First-principles data

## full-Heusler Co2FeSi
r2SCAN+rVV10 results
magnetic moment: 1.50 μB per atom
experimental value: saturation moment per atom = 1.5 μB (L2_1 Heusler)